Computed values

HSE06-D3//r2SCAN+rVV10 predicts that trisilylamine adsorbed on hydroxylated monoclinic HfO2(-111), with 2.3 terminal OH and 2.3 bridging OH per nm² (non-dissociative adsorption, θ = 0.76 nm⁻²) (remark: not checked against measurements) has an adsorption energy (negative if bound) of -1.69 eV.